Simulation summary

BLYP run on SrLa2Ir6Si6 (Fmmm) (remark: doubtful: it includes the strain energy of another functional's geometry) finished: mixing enthalpy with respect to I4/mmm SrIr₂Si₂ and I4/mmm LaIr₂Si₂ = 1.680 meV/atom
BLYP run on Sr2LaIr6Si6 (Fmmm) (remark: doubtful: it includes the strain energy of another functional's geometry) finished: mixing enthalpy with respect to I4/mmm SrIr₂Si₂ and I4/mmm LaIr₂Si₂ = 0.736 meV/atom